Calculated properties

Within LDA, Ca₂Zn₂In (space group P4/mbm, no. 127) is found to have an electronic DOS in a window of about ±0.4 eV centered on the Fermi energy of 0.601 states/eV per atom.